SrAl2Se4 [Cccm]; r2SCAN with independent particles and G0W0's gap, where absorption reaches 1 per μm (remark: by direct transitions alone, 0.12 eV above the indirect gap); photon energy at which absorption reaches 1 per μm: 4.86 eV
AsSeBr [P2_1/m]; an independent-particle absorption spectrum (r2SCAN, shifted to HSE06's gap) (remark: by direct transitions alone, 0.12 eV above the indirect gap); photon energy at which absorption reaches 1 per μm: 1.74 eV
InPS4 [I-4]; r2SCAN+rVV10 with independent particles and r2SCAN+rVV10's gap, where absorption reaches 1 per μm (remark: by direct transitions alone, 0.15 eV above the indirect gap); photon energy at which absorption reaches 1 per μm: 2.96 eV
InGaS2 [R3m]; r2SCAN+rVV10 with independent particles and r2SCAN+rVV10's gap, where absorption reaches 1 per μm; photon energy at which absorption reaches 1 per μm: 1.68 eV